DFT results

[hybrid DFT (HSE06)] rhombohedral Li2CdGeCl6 (R3, #146): computed band gap = 4.11 eV
[hybrid DFT (HSE06)] SrIn2PaCl8 (Pmmm): computed band gap = 2.64 eV
[hybrid DFT (HSE06)] orthorhombic lithium manganese silicate (Pmn21, #31): computed band gap = 4.92 eV
[hybrid DFT (HSE06)] rhombohedral Y3ScSe6 (R-3, #148): computed band gap = 2.94 eV